AlPO4 [Cc] | DFT (r2SCAN) | magnetic moment 0.00 μB per atom
MnPt15Al4 [P4/mmm, tetragonal] | DFT (r2SCAN) (remark: the magnetic order is undecided) | magnetic moment 0.22 μB per atom
NaHgBi [P4/nmm, tetragonal] | DFT (r2SCAN) | magnetic moment 0.00 μB per atom
KAuS2 [P4/mbm] | HSEsol | magnetic moment 0.00 μB per atom
KN3 (potassium azide) [P4/mmm, tetragonal] | DFT (r2SCAN) | magnetic moment 0.00 μB per atom
LaNi5Ga3 [Cmcm, orthorhombic] | DFT (r2SCAN) | magnetic moment 0.00 μB per atom
Sr5PdZn4 [P-1] | DFT (r2SCAN) | magnetic moment 0.00 μB per atom
Rh2Sn [Pnma, orthorhombic] | DFT-PBE | magnetic moment 0.00 μB per atom
Na2CoTeO6 [R3, rhombohedral] | r2SCAN+U | magnetic moment 0.00 μB per atom
(SeS7)2(I2) [C2/m, monoclinic] | r2SCAN+D4 | magnetic moment 0.00 μB per atom
CaCePt2 [Fm-3m] | DFT-PBE | magnetic moment 0.18 μB per atom
Cs2RbGdI6 [R3, rhombohedral] | DFT-PBE | magnetic moment 0.70 μB per atom